Crystal & Symmetry & System & Functional & Shear modulus (Hill average) [GPa] & Young's modulus (Hill average) [GPa] & Poisson's ratio (Hill average) & Longitudinal speed of sound in a polycrystal [km/s] & Transverse speed of sound in a polycrystal [km/s] & Elastic Debye temperature [K] \\
\hline
CoCu & Pmma, orthorhombic & at 20 GPa & PET-OMat-S (machine-learned potential) & 80.78 & 219.6 & 0.359 & 6.118 & 2.869 & 441.0 \\